DFT results

Within RPA@r2SCAN, ZnCa₂O₃ in P-3m1 (remark: doubtful: it includes the strain energy of another functional's geometry) is found to have a formation energy of -2.66 eV/atom.